| compound | symmetry | system | method | ionization potential [eV] |
|---|---|---|---|---|
| bismuth sulfochloride (BiSCl) | R-3m, no. 166 | (0001) slab | r2SCAN+rVV10 | 6.94 |
| hafnium nitride chloride (HfNCl) | R-3m, no. 166 | (0001) slab | r2SCAN+D4 | 6.87 |